First-principles data

We ran rev-vdW-DF2 on ZnB2C8N8 in P-3m1 and found that its formation energy is 0.2 eV per atom.

We ran SevenNet-0 (machine-learned potential) on In3Ga2AsSb4 in Imm2 and found that its formation energy is -0.1 eV per atom.

We ran HSE06+D3(BJ) on C$_{31}$H$_{19}$N$_{3}$ in Cc, no. 9 (-1% (001) biaxial strain) and found that its theoretical smallest direct gap is 3.169 eV.

We ran r²SCAN on the lithium gallium nitride Li$_{3}$GaN$_{2}$ in Ia$\bar{3}$, no. 206 (-1% (110) biaxial strain) and found that its electron effective mass is 0.35 electron masses.

We ran PBEsol+U+SOC on the plutonium fluoride PuF$_{3}$ in P6$_{3}$/mmc, no. 194 and found that its magnetic moment is 1.2 μB per atom.

We ran SCAN on Fe$_{3}$CoNi$_{4}$ intermetallic in P4/mmm, no. 123 and found that its magnetic moment is 1.6 μB per atom.

We ran GGA-PBEsol on YRuPt intermetallic in Imma, no. 74 and found that its volume is 18 Å³ per atom.

When PdNi$_{2}$ intermetallic in P$\bar{3}$m1, no. 164 (-0.75% (0001) biaxial strain) is calculated with GGA-PBEsol, the magnetic moment is 0.6 μB per atom.